r2SCAN meta-GGA predicts that a v_Hg (q = 0) center (next to 1 S and 3 Se) in rhombohedral Cd4Hg3S6Se (R3m, #160) (42-atom supercell, elemental reference states) has a formation energy of 2.28 eV.
DFT-LDA predicts that a v_Rh (q = 0) center in tetragonal Ti2RhSi2 (P4/mbm, #127) (30 atoms per supercell) has a density of states within about 0.4 eV of the Fermi level of 0.654 states/eV per atom.